{"formula": "La2CdTe4", "sg": "I-42d", "xc": "PET-MAD-S 1.6 (machine-learned potential)", "average volume per atom [Å³/atom]": 32.5}
{"formula": "In5P3As2", "sg": "Cm", "xc": "PET-OMAD-S (machine-learned potential)", "lowest optical-branch frequency at the BZ center (negative for an imaginary mode) [cm-1]": 48.38}